DFT results

- second transition state in the aqueous oxidation of the Si-H bond of Si(OH)F2-H by H2O2, 3 further explicit waters, etchant at 1 mol/L, multistep oxidation; at this point: H-O forms, Si-H breaks, O-O breaks and H transfer: B3LYP-D4/C-PCM interatomic distance r(Si-H) for the bond to the departing group 1.542 Å, abs(ν_imag) 578 cm^-1
- gaseous SnCl2(PMe3), name: dichloro(trimethylphosphine)tin: PBE0-D3(BJ)//ωB97X-D3(BJ) (remark: not checked against measurements) vertical ionization energy 8.23 eV, adiabatic ionization potential 7.80 eV, electron affinity (adiabatic) 0.76 eV, first VDE of the corresponding monoanion 2.03 eV
- Si(100)-(2×1) with H-Si-Si-H dimers versus OH-terminated amorphous SiO2 (4.1 groups/nm²), initial uptake of Mo(CO)6 with no inhibitor, gas-phase precursor at a pressure of 10 Pa: transition-state theory on rev-vdW-DF2//r²SCAN+rVV10 (no better than guessing on published processes) (remark: this method missed its lab check on sticking probabilities; first steps on ideal surfaces, not a film's selectivity; one patch of a glass that a learned potential made; the slab has a lower form; this approach missed its lab check on selectivity) common logarithm of the H-terminated Si to SiO2 uptake-rate ratio at T = 150 °C -5.0, common logarithm of the H-terminated Si to SiO2 uptake-rate ratio at T = 250 °C -3.8, common logarithm of the H-terminated Si to SiO2 uptake-rate ratio at T = 350 °C -3.0
- rutile phase of TiO2, (101) film at +1% biaxial strain, space group P1, the ideal rutile cell's axes: DFT (PBEsol) (remark: the same calculation in PBEsol on the r2SCAN+rVV10 structure missed its lab check; its symmetry isn't settled) aa component of the electronic dielectric tensor 7.04, electronic dielectric constant ε∞ along b 7.07, ε^∞_cc 8.71
- TiN (Fm-3m), close-packed step with a square microfacet (A-step) on the N termination of the (111) surface, stepped (335) surface, terraces 9.5 Å across, non-reconstructed one-layer step, edge termination of second-lowest PBEsol formation energy with chemical potentials halfway between their limits, most undercoordinated atom Ti (3 neighbors), depleted in N by 1.3 atoms per repeat length relative to bulk and terraces, values for the Ti with 3 neighbors inside a 2.53 Å radius: DFT (PBEsol) z − z_bulk (z along the outward normal of the vicinal surface) -0.25 Å, average relative bond-length change Δd/d_bulk -7.3 %, occupied d-band center relative to the Fermi level -2.99 eV
- nickel on the Sc sublattice at the Σ5 (210)[001] symmetric tilt grain boundary in L1₂-ordered Al3Sc, 0.89 solutes per nm² of boundary: PBEsol + Landauer transport (remark: the same calculation in r2SCAN missed its lab check on pure metals' clean boundaries; may not be converged) excess specific resistance relative to the clean boundary 0.31 fΩ m², areal resistance 1.79 fΩ m², average electron reflection coefficient 50.8 %, area-normalised Landauer conductance, G/A 0.2847 ×10¹⁵ S/m²
- OH/NH-covered β-Si3N4(0001), with 6.0 OH nm⁻² and 6.0 NH nm⁻², reaction O-H* + Hf(MeCp)2Me2 → O-Hf(MeCp)2Me* + CH4 (Hf(MeCp)2Me2 = dimethylbis(methylcyclopentadienyl)hafnium), supercell area 1.50 nm², p_gas = 10 Pa: transition-state theory on r²SCAN+rVV10 (remark: not checked against measurements; the slab has a lower form) Arrhenius-form activation energy for release of the gaseous product from the surface at 250 °C 0.06 eV, lg(A/s⁻¹), desorption of the gaseous product, T = 250 °C 12.8, decadic logarithm of the rate constant for release of the gaseous product from the surface in s⁻¹ at 250 °C 12.2
- MgO(100), initially unterminated, after 2.8 O/nm² were exchanged for 2 Br each, periodic surface cell, 1.41 nm² in area: r²SCAN+rVV10 (remark: a rebuilt layer, which a real surface needn't reach) mean atoms-in-molecules (AIM) charge by Bader partitioning for added Br with Mg coordination number 2 -0.85 e, r(Br-Mg), average bond length for added Br atoms bonded to 2 Mg 2.627 Å
- cubic In2O3, Ti_In-O_i pair, lowest-energy structure taken separately for each charge: r2SCAN meta-GGA (remark: not checked against measurements) Ω_rel for q = +1 with EF at the valence-band maximum -0.3 Å^3, Ω_rel for q = +1 with EF at the conduction-band minimum 5.1 Å^3, lower bound over defect orientations of the formation energy change per unit tensile biaxial strain in the (001) plane, charge +1, Fermi level at VBM -20 meV/%, upper bound over defect orientations of the formation energy change per unit tensile biaxial strain in the (001) plane, charge +1, Fermi level at VBM 33 meV/%, dE_f/dε for uniaxial stress ∥ [110] (ε > 0 in tension, q = +1, EF = E_VBM, min. over orientations) -23 meV/%, strain coefficient of the formation energy (tension positive) for uniaxial loading along [110] with free lateral relaxation, most positive over orientations, charge +1, Fermi level at EV 20 meV/%
- Si-N bond-breaking step in wet etching of SiBN (modeled by the Si(NH2)3-NHBH2 cluster) by liquid water, +3 explicit H2O, pure H2O, associative: ωB97M-V/C-PCM//B3LYP-D4 (remark: this method missed its lab check) Gibbs energy change ΔG for forming the prereaction complex from the separated reactants at 25 °C 24.9 kJ mol⁻¹, Gibbs free energy of the first transition state (Si-O bond formation) relative to the separated reactants at 25 °C 82.6 kJ mol⁻¹, free-energy difference at 25 °C (first intermediate, an adduct, minus separated reactants) 1.7 kJ mol⁻¹, Gibbs free energy ΔG at 25 °C of the second transition state, in which the Si–O bond forms and hydrogen is transferred, referenced to infinitely separated reactants 88.2 kJ mol⁻¹, relative free energy at 25 °C of the adduct formed as the second intermediate, with the sum of the isolated reactants set to zero 1.4 kJ mol⁻¹, Gibbs free energy of TS3 (Si-N bond cleavage and H transfer) relative to the separated reactants at 25 °C 77.0 kJ mol⁻¹
- Cu (Fm-3m), Zr_Cu + H_i defect complex, supercell of 108 sites, pair distance 3.13 Å, 3 shared host neighbours, H with 6 neighbouring Cu: r2SCAN meta-GGA (remark: not checked against measurements) binding energy Eb (positive values indicate an attractive interaction) -0.115 eV
- gaseous NBr2, name: nitrogen dibromide: ωB97X-D3(BJ) energy of zero-point vibrations 0.093 eV
- HfN (Fm-3m), W_i diffusion: optB86b-vdW on r²SCAN geometries (remark: not checked against measurements) activation energy for migration in three dimensions 1.73 eV, E_sol of W at the highest saddle point (μ_W = E_bulk) 13.15 eV
- an O vacancy with added S near the interface of amorphous HfO2 on amorphous InGa3Zn2O8, 0.2 Å into the amorphous HfO2 from interface 1: TASK (remark: one site in one model; one charge is only metastable; the glass itself may hold the carrier; includes a wider rearrangement of the stack; its depth differs with its charge; the same calculation in HSE06 missed its lab check) defect level (+4/+3) above EV of a-InGa3Zn2O8 3.34 eV
- fivefold-coordinated site on GaF3(01-12), reaction Ga* + 3 F* + 3 Hacac(g) → Ga vacancy + Ga(acac)3(g) + 3 HF(g) at a top Ga atom (originally bonded to 5 F), periodic surface cell, 2.01 nm² in area: rev-vdW-DF2//r²SCAN+rVV10 (remark: r2SCAN+rVV10 missed its lab check on which materials etch) total reaction energy per atom removed 2.83 eV
- C interstitial near SiO2 on polar-face 4H-SiC, 0.9 Å into the amorphous SiO2 from interface 1, the Si face, (0001), of 4H-SiC against SiO2, bonded to 1 C + 1 O + 1 Si at charge +2, bonded to 1 C + 2 Si at charge -2: HSE06 hybrid DFT (remark: one site in one model; the defect moves or rebonds away from this site; this method missed its lab check; includes rebonding) ΔQ (+2/+1) 8.1 amu^½ Å